Computed values

Compound; Space group; Functional; Remark; Result; experiment
CaTiO3; R-3; a fit to the RPA's screening (on r2SCAN's bands); -; range-separation parameter μ 1.44 Å⁻¹; -
Tl2SeO4; C2; r2SCAN+rVV10; -; "modulus of rigidity (G) 12 GPa; E 31 GPa"; -
cubic perovskite CsCaBr3; -; r2SCAN0; -; magnetic moment per atom 0.00 μ_B/atom; -
SmMgSb; I4/mmm; r2SCAN; -; formation energy per atom -0.91 eV/atom; -
Ca2CuZn2SbAs2; P6_3/mmc; HSE06; -; formation energy per atom -0.76 eV/atom; -
LiAsO2; P21/c; HSE06; -; calculated direct gap E_g^dir 5.25 eV; -
ZnSO4; P-43n; DD-r2SCANH with spin-orbit coupling; -; E_g^dir − E_g (DD-r2SCANH) 0.00 eV; -
V2O5; I4_1; r2SCAN; -; "crystallographic density D_x 1.80 g cm⁻³; cohesive energy of the solid 5.77 eV/atom"; "V2O5 (orthorhombic, Pmmn): cohesive energy = 3802 kJ/mol (atomization energy at 0 K); V2O5 (rhombic, Pmmn): density = 3.357 g/cm³ (291 K)"
CuGaSi2P4; I-42m; HSE06+D3; -; formation energy per atom -0.30 eV/atom; -
Gd2NCl2; P-3m1; r2SCAN+rVV10; the magnetic order is undecided; magnetic moment per atom 2.91 μ_B/atom; -
Na2La2ZnO5; P3m1; HSE06; -; magnetic moment per atom 0.00 μ_B/atom; -
NH4SF3; C2/m; r2SCAN+D4; -; formation energy per atom -0.99 eV/atom; -